At the ωB97X-D3(BJ) level, the post-reactive complex for RhCl(CO)2 + Ga(CH3)3 → Rh(CH3)(CO)2 + Ga(CH3)2Cl (ligand exchange, gas phase) (total electron spin 0) shows a Ga-Cl internuclear distance for the bond formed in going from reactants to products of 2.36 Å and a Mayer bond order for the gallium–chlorine bond established in the course of the reaction of 0.53.